Calculated properties

We ran r2SCAN+rVV10 on Pnma ZrPtGe(001) on Pmn21 Cu3PSe4(010) and found that its shortest distance across is 2.47 Å and its interface dipole is -0.10 eV.